Computed values

When a single cobalt adatom on the hydrogen-terminated (110) surface of silicon (one hydrogen atom per top-layer atom) (allowing chemical reaction with the surface) is calculated with r²SCAN+rVV10 (remark: this method missed its lab check; it reacts with the surface, and a lower structure may well be missing), the binding energy relative to the free atom (positive = bound) is 2.95 eV.